Calculated properties

| formula | case | theory | remark | result |
|---|---|---|---|---|
| O vacancy near the interface of a-Al₂O₃ on ML MoS₂ | d = 4.4 Å from interface 1 into a-Al₂O₃, local coordination 3 × Al | HSE06+D3(BJ) | one site in one model; one charge is only metastable; not converged with the cell's size; this method missed its lab check | defect level (+1/0) above the valence band edge of monolayer MoS₂ 2.41 eV; adiabatic (+1/0) trap level below the monolayer MoS₂ conduction band -0.29 eV; (+1/0) charge transition level above the a-Al₂O₃ VBM 3.15 eV; trap depth below the conduction band of amorphous Al₂O₃, +1/0 transition 2.29 eV |
| O vacancy near the interface of a-SiO₂ on ML MoS₂ | d = 5.5 Å from interface 2 into a-SiO₂, local coordination 2 × Si | HSE06+D3(BJ) | one site in one model; one charge is only metastable; not converged with the cell's size; this method missed its lab check | defect level (+2/0) above the valence band edge of monolayer MoS₂ -0.89 eV; adiabatic (+2/0) trap level below the monolayer MoS₂ conduction band 3.01 eV; (+2/0) charge transition level above the a-SiO₂ VBM 1.85 eV; trap depth below the conduction band of amorphous SiO₂, +2/0 transition 5.62 eV |
| interstitial O near the interface of amorphous HfO2 on monolayer MoS2 | 0.4 Å into the monolayer MoS2 from interface 1, bonded to 3 Hf at charge +1, bonded to 3 Hf at charge -2 | HSE06+D3(BJ) | one site in one model; one charge is only metastable; includes a wider rearrangement of the stack; the defect moves or rebonds away from this site; not converged with the cell's size; its depth differs with its charge; this method missed its lab check | defect level (0/-1) above the valence band edge of monolayer MoS₂ 2.97 eV; adiabatic (0/-1) trap level below the monolayer MoS₂ conduction band -0.85 eV; (0/-1) charge transition level above the a-HfO₂ VBM 3.80 eV; trap depth below the conduction band of amorphous HfO₂, 0/-1 transition 1.76 eV |
| F at an N vacancy near the interface of hexagonal BN with monolayer MoS₂ | 1.8 Å into the h-BN from interface 1 | HSE06+D3(BJ) | one site in one model; includes a wider rearrangement of the stack; its depth differs with its charge; this method missed its lab check | defect level (+2/0) above the valence band edge of monolayer MoS₂ 1.24 eV |